First-principles data

| Compound | Symmetry | System | Method | Remark | Result |
|---|---|---|---|---|---|
| diamond (C) | - | Ca_C, charge state q = 0 | HSE06 (partly with r2SCAN force constants) + T-matrix and Boltzmann transport | the same calculation in r2SCAN missed its lab check; rough, as its electronic state depends on the k-points | critical defect density nc for a 10% loss of lattice thermal conductivity (LTC) at 300 K 1.1e+18 cm⁻³; critical defect density nc for a 50% loss of lattice thermal conductivity (LTC) at 300 K 1.5e+19 cm⁻³ |
| β-Ga2O3 | C2/m | nearest-neighbor Li_Ga–Hf_Ga pair, charge +1, spin 1, on the Ga site with 4 O at a mean 1.84 Å and the Ga site with 6 O at a mean 2.00 Å, about C1 symmetry, nucleus: Ga with 4 O at 1.82 to 1.89 Å, 3.55 Å from the atom with the most spin | DFT-HSE06 | the sign means little, as η is near 1 | ⁶⁹Ga quadrupole coupling constant -23.3 MHz; EFG asymmetry parameter η 0.95 |
| ferroelectric Pca2_1 Hf0.5Zr0.5O2(001) film sandwiched between W(110) electrodes under short-circuit conditions | - | 8 cation planes thick, ordered alloy, bcc W strained to fit the film, abrupt single-domain model, polarization counted from cubic fluorite, with Pt in place of the metal of the electrode's first plane at its top interface, polarized away from the top interface, at the interface that the polarization points away from | r2SCAN+rVV10 | not checked against measurements; an electrode reconstructed | N_contacts/A for O(film)–Pt(electrode) 7.6 per nm²; shortest contact distance between film O and electrode Pt atoms 2.05 angstrom; mean contact distance d(O_film–Pt_electrode) 2.10 angstrom; N_contacts/A for Hf(film)–Pt(electrode) 7.6 per nm²; shortest contact distance between film Hf and electrode Pt atoms 3.25 angstrom; mean contact distance d(Hf_film–Pt_electrode) 3.54 angstrom |
| bare GaAs(110) | - | band of the umbrella of CH3 bonded to Si (3 modes per cell) at the reacting site after the step SiMe3(NMe2) → SiMe3* + NMe2*, 1.4 nm² cell | r2SCAN+rVV10 | the product may have lower forms | intensity-weighted harmonic frequency ΣI_iω_i/ΣI_i 1240 cm-1; harmonic wavenumber ν̃ of the deuterated analogue (D instead of H) 982 cm-1 |
| layered hexagonal (held flat) Al0.75Sc0.25N with Hf on 6.25% of the cation sites and compensating vacancies on 2.08% of the cation sites | - | clamped to the wurtzite phase's (0001) plane at +2% biaxial strain, one quasi-random Al32Sc12Hf3N48 cell | DFT-PBEsol | not checked against measurements | relative energy (wurtzite film = 0) 64.6 meV per formula unit |
| (101) face of alpha-cristobalite SiO2 carrying 4.9 hydroxyls per square nanometre as single silanols | - | C atom (in C7H9O2Si; bonded to 3 H and O) of the adsorbed product of the step O-SiPh(OMe)2* + H2O → O-SiPh(OH)(OMe)* + MeOH (earlier: SiPh(OMe)3 binds at O-H and loses OMe as MeOH), θ = 0.61 nm⁻² | PBEsol ΔSCF on r2SCAN+rVV10 geometries | not checked against measurements; the product may have lower forms | C 1s CLS relative to the C bound to 3 H and O in gas-phase phenyltrimethoxysilane -0.18 eV |
| amorphous In-Zn oxide (In:Zn = 1:5) | - | Zn atom (bonded to 4 O; 3.10 Å from the defect) at interstitial H (charge -1; as a hydroxyl; nearest metals Zn at 2.5 Å, Zn at 2.5 Å, Zn at 2.5 Å, Zn at 2.6 Å and Zn at 3.1 Å) | LAK on r2SCAN geometries | such values missed their lab check; a learned potential made the glass; it may ionize in a larger cell; metals trap two of the electrons, and in HSE06 such forms are almost never as stable as charge +1 | ⁶⁷Zn quadrupole coupling C_Q (eQV_zz/h) 15.3 MHz |
| amorphous mixed oxide of indium, gallium and zinc in the atomic proportions 1:2:1 | - | Zn atom (bonded to 4 O; 3.43 Å from the defect) at interstitial H (charge -1; as a hydroxyl; nearest metals In at 2.5 Å, Zn at 2.6 Å, In at 2.7 Å, In at 2.7 Å and Zn at 2.8 Å) | DFT-r2SCAN | such values missed their lab check; a learned potential made the glass; it may ionize in a larger cell; metals trap two of the electrons, and in HSE06 such forms are almost never as stable as charge +1; includes a lasting rearrangement of the glass | ⁶⁷Zn quadrupole coupling C_Q (eQV_zz/h) 36.3 MHz; EFG asymmetry parameter η 0.30 |
| the gas-phase dissociation IrF(CO)3 → IrF(CO)2 + CO | - | - | CCSD(T)//ωB97X-D3(BJ) | not checked against measurements | BDE at 0 K 1.32 eV |
| H scission step AlH2(N(CH3)2)* → AlH(N(CH3)2)* + H* on the Al termination of Ni2Al3(10-11) | - | - | harmonic transition-state theory on optB88-vdW//rev-vdW-DF2 | the same calculation in rev-vdW-DF2 missed its lab check on barriers | log10(k1/s⁻¹), forward step, T = 200 °C 7.7; log10(k1/s⁻¹), forward step, T = 300 °C 8.7; log10(k1/s⁻¹), forward step, T = 400 °C 9.4; log₁₀(k_−1/s⁻¹), reverse step, per site with θ = 1 for each reacting adsorbate, T = 300 °C 9.3; log10 of the reactive sticking coefficient at 300 °C 0.0 |
| first transition state in aqueous cleavage of the Si-N bond of Si(NHSiH3)(NH2)2-NHSiH3 (cluster model of silicon nitride) by HF with HCl | - | 3 further explicit waters, etchant at 1 mol/L, its parts already together, associative path; at this point: Si-F forms | ωB97M-V/SMD//B3LYP-D4 | - | Si–N(leaving group) Wiberg bond index 0.85; net atomic charge of the silicon centre from intrinsic atomic orbitals 1.78 e; leaving-nitrogen IAO charge -1.20 e; Wiberg index for the partially formed Si-F bond 0.09 |
| TaN | P-6m2 | Cd_Ta, chemical-potential range limited by precipitation of the pure elements or by vacancies forming spontaneously, without other compounds as competing phases | PBEsol on r2SCAN geometries | not checked against measurements; a structure wasn't relaxed in its final electronic state | dissolution energy of Cd from bulk Cd (Ta-rich) 5.37 eV; dissolution energy of Cd from bulk Cd (N-rich) 2.70 eV |
| N on O's site near the interface of amorphous HfO2 on amorphous InGaZn4O7 | - | 1.7 Å into the amorphous HfO2 from interface 2, at a site bonded to 3 Hf | DFT-HSE06 | one site in one model; its depth differs with its charge | M_tot (spin) for charge state +2 1 μ_B; closest-neighbor bond length of the N atom, to O, charge state +2 1.350 angstrom; IAO charge on the nitrogen atom (q = +2) -0.32 e; largest local magnetic moment by Hirshfeld analysis, on N, charge state +2 0.60 μ_B |
| CH3CHOH adsorbed on Rh(111) precovered with 9.9 F per nm² | - | 1.01 nm² cell | RPBE//rev-vdW-DF2 | the same calculation in rev-vdW-DF2 missed its lab check on clean surfaces; includes a transfer of charge that depends on the cell, and is probably overstated; it binds differently on the clean surface | weakening of adsorption relative to the clean surface (positive if weaker) -1.68 eV |
| amorphous InGaZnO4 (cooled at 3 K/ps) | - | O atom (neighbours Ga at 1.87 Å (which has 4 O), Zn at 2.09 Å (4 O), In at 2.15 Å (5 O), In at 2.27 Å (6 O); 2.25 Å from the defect) at an O vacancy (charge +2; the missing O was bonded to 2 In, 1 Ga and 1 Zn; nearest metals In at 2.0 Å, Zn at 2.1 Å, Ga at 2.3 Å, In at 2.8 Å and In at 2.8 Å) | LAK with a full core hole on r2SCAN geometries | such values missed their lab check; a learned potential made the glass; includes a lasting rearrangement of the glass | O K-edge XAS onset shift vs. the same atom in the defect-free structure 0.41 eV; centre-of-gravity shift of the O K-edge absorption spectrum with respect to the same atom in the defect-free cell -0.21 eV |
| Pca2₁ ZrO2 with Zn on 6.25% and Mo on 6.25% of the cation sites | - | fully relaxed, one Zr28Zn2Mo2O64 special quasirandom structure (SQS), single-domain, x_1 along the long axis and x_3 along P, with P referenced to fluorite | DFT-r2SCAN | not checked against measurements | C11 217 GPa; C22 330 GPa; C33 341 GPa; C23 99 GPa; C13 47 GPa; C12 67 GPa |
| IrSi | Pnma | MnP prototype, b < a < c setting, pure shear stress on (101) along [010], other strains free to relax | DFT-r2SCAN | - | minimum eigenvalue of the acoustic tensor at 10.5% shear strain 29.4 GPa; minimum eigenvalue of the acoustic tensor at 14% shear strain 11.6 GPa |
| gaseous Fe(CO)3(OH2) | - | name: aquatricarbonyliron | binary-encounter-Bethe (BEB) theory on G0W0 levels//ωB97X-D3(BJ) | not checked against measurements | Maxwellian EII rate coefficient at kT_e = 2 eV 8.4e-16 m³/s; Maxwellian EII rate coefficient at kT_e = 3 eV 4.4e-15 m³/s; Maxwellian EII rate coefficient at kT_e = 5 eV 2.2e-14 m³/s; Maxwellian EII rate coefficient at kT_e = 10 eV 1.1e-13 m³/s |
| amorphous Ga-Zn-O with Ga:Zn = 1:5 | - | Zn atom (bonded to 4 O; 3.01 Å from the defect) at an O vacancy holding one H (charge -1; as H on metal; the missing O was bonded to 5 Zn; nearest metals Zn at 2.0 Å, Zn at 2.0 Å, Zn at 2.2 Å, Zn at 2.4 Å and Zn at 2.5 Å) | DFT-r2SCAN | such values missed their lab check; a learned potential made the glass; it may ionize in a larger cell; metals trap two of the electrons, and in HSE06 such forms are almost never as stable as charge +1 | ⁶⁷Zn quadrupole coupling C_Q (eQV_zz/h) 33.1 MHz; EFG asymmetry parameter η 0.19 |
| monoclinic HfO2(-111) fluorinated to 18.3 F atoms/nm² | - | Si atom (bonded to 3 H and Si; 1.5 Å above the adsorbate-free surface's top heavy atom) of intact adsorbed Si2H6, θ = 0.76 nm⁻² | r2SCAN+rVV10 | the surface is metastable, as it has a lower form | smallest bond length d(Si–H) 1.48 angstrom; longest Si–H bond 1.50 angstrom; bond length d(Si-Si) 2.34 angstrom |
| gaseous Ni(OH)(hfac) | - | name: (hexafluoroacetylacetonato)(hydroxo)nickel | ωB97M-V without VV10//ωB97X-D3(BJ) | not checked against measurements | isotropic static electronic polarizability 15.5 Å³ |
| BPSG with an atomic ratio B:P:Si = 3:2:14 (modeled as Si28B6P4O75) | - | reaction Si-O + HBr → Si-Br + H-O of one molecule with one Si-O bond, at one 1.62 Å bond picked for a low transition state, with the attacked Si bonded to 4 O, and the leaving O to 1 B and 1 Si at an angle of 123° to the bond, in the product | r2SCAN+rVV10 | the glass is a bond-switching model; other bonds change too | Bader atomic charge Q of the attacked silicon centre 3.14 e; Bader charge of the leaving oxygen -1.47 e; Bader charge of the molecule-derived Br -0.68 e; QTAIM charge of the transferred H atom 0.64 e |
| bare Si(111)-(2×2) with adatoms and rest atoms | - | etch step SF4(g) → F (on 1 Si) + SF3 (on 1 Si) (SF4 breaking its S-F bond), 1.54 nm² surface cell | RPBE//r2SCAN+rVV10 | not checked against measurements | activation energy from the adsorbed state 0.24 eV; transition-state energy relative to the separated reactants 0.20 eV; backward reaction barrier 3.27 eV |
| In on Si's site with added H near the interface of pseudomorphic Si0.75Ge0.25 on Si(001) | - | 3.4 Å into the Si from interface 1 | HISS | one site in one model; the passivant doesn't stay bonded at the defect; not checked against measurements | energy required to remove the H atom to a free neutral atom at fixed defect charge -1 0.19 eV |
| pristine monoclinic ZrO2(-111) | - | ligand transfer O* + CF4 → O-CF3* + F*, which hands F to a top Zr atom (originally bonded to 6 O), 1.33 nm² surface cell | transition-state theory on r2SCAN+rVV10 | not checked against measurements | log10 r (r in s⁻¹ per free site) from the gas phase at 1 Torr, 150 °C -18.3; log10 r (r in s⁻¹ per free site) from the gas phase at 1 Torr, 250 °C -14.4; log10 r (r in s⁻¹ per free site) from the gas phase at 1 Torr, 350 °C -11.7; lg(k/s⁻¹) at 150 °C, reactant already adsorbed -11.8; lg(k/s⁻¹) at 250 °C, reactant already adsorbed -7.2; lg(k/s⁻¹) at 350 °C, reactant already adsorbed -4.1 |
| amorphous mixed oxide of indium, gallium and zinc in the atomic proportions 2:3:1 | - | O atom (bonded to 3 Ga; 2.97 Å from the defect) at an O vacancy (charge 0; the missing O was bonded to 2 In and 2 Ga; nearest metals Ga at 1.6 Å, In at 2.0 Å, In at 2.2 Å, Ga at 2.2 Å and Zn at 3.5 Å) | DFT-r2SCAN | such values missed their lab check; a learned potential made the glass | NQCC C_Q for ¹⁷O 4.62 MHz; EFG asymmetry parameter η 0.81 |
| the first transition state in the aqueous oxidation of the Si-Si bond of SiH2(SiH3)-SiH3 (a cluster model of silicon) by H2O2 | - | 2 further explicit waters, etchant at 1 mol/L, multistep oxidation; at this point: Si-O forms | ωB97M-V/SMD//B3LYP-D4 | - | Wiberg bond index of the Si–Si bond to the leaving group 0.99; net atomic charge of the silicon centre from intrinsic atomic orbitals 0.20 e; leaving-silicon IAO charge 0.46 e |
| amorphous In-Ga-O with In:Ga = 1:5 | - | O atom (bonded to 1 In and 2 Ga; to 2 In and 2 Ga without the defect; 2.34 Å from the defect) at interstitial H (charge +1; as a hydroxyl; nearest metals Ga at 2.4 Å, Ga at 2.5 Å, Ga at 2.9 Å, In at 3.0 Å and Ga at 3.1 Å) | DFT-r2SCAN | not checked against measurements; a learned potential made the glass; includes a lasting rearrangement of the glass; without the cell's charged background, about 0.2 eV higher per unit of positive charge; with the core hole its sign may differ | initial-state chemical shift of the O 1s binding energy from its mean in the defect-free film -0.08 eV; initial-state oxygen 1s core-electron binding energy minus that of the same atom without the defect -0.52 eV |
| ZnSe | F-43m | In on Zn's site at the Zn core of the 30° Shockley partial, Burgers vector 1/6⟨112⟩, line along ⟨110⟩, glide plane (111), core structure: glide set, unreconstructed, one defect per 16.0 Å of line | HSE06 on r2SCAN geometries | the same calculation in r2SCAN missed its lab check in Si; includes the potential of a charged line, which depends on the cell | defect–dislocation binding energy at EF = EV + 0.62 eV, positive for attraction -0.27 eV; defect–dislocation binding energy at EF = EV + 2 eV, positive for attraction 1.34 eV |
| gas-phase protolysis SiH(N(CH3)2)3 + CH3SH → SiH(N(CH3)2)2(SCH3) + HN(CH3)2 | - | - | PW6B95-D3(BJ)//ωB97X-D3(BJ) | the same calculation in ωB97M-V missed its lab check on activation energies; part of the path wasn't followed, so the barrier may be higher | activation enthalpy at 298 K relative to the separated reactants on the singlet surface 64.0 kJ mol⁻¹ |
| Pca2₁ Hf0.5Zr0.5O2 with Al on 6.25% and P on 6.25% of the cation sites | - | unstressed, disorder represented by a single Hf14Zr14Al2P2O64 quasirandom cell | r2SCAN+rVV10 | - | effective coordination number of P 4.0; average bond length of P 1.561 angstrom; effective coordination number of O 2.9; average bond length of O 2.031 angstrom |
| amorphous mixed oxide of indium, gallium and zinc in the atomic proportions 1:3:2 | - | 14 O atoms (those within 4 Å of the defect) at an O vacancy holding one H (charge +1; as H on metal; the missing O was bonded to 2 Ga and 2 Zn; nearest metals Zn at 1.7 Å, Ga at 1.9 Å, Ga at 2.3 Å, Zn at 2.4 Å and Ga at 3.4 Å) | DFT-r2SCAN | not checked against measurements; a learned potential made the glass; without the cell's charged background, about 0.2 eV higher per unit of positive charge | average defect-induced change in the initial-state O 1s binding energy of the same atoms 0.11 eV |